{"compound": "interstitial H near the interface of SiO2 on relaxed Si0.25Ge0.75(001)", "system": "0.4 Å into Si0.25Ge0.75 from interface 1, Si coordination 2 (charge +1) and 1 (charge -1)", "method": "HSE", "remark": "one site in one model; a metastable level; its rebonding leaves an atom further out short of a bond; this method missed its lab check; includes rebonding", "trap energy ET − Ev in Si0.25Ge0.75 band-edge reference, vertical transition 0 → -1 [eV]": 1.01, "lattice relaxation energy following the vertical 0 → -1 transition [eV]": 0.75, "mass-weighted displacement ΔQ between charge states 0 and -1 [amu^½ Å]": 8.2}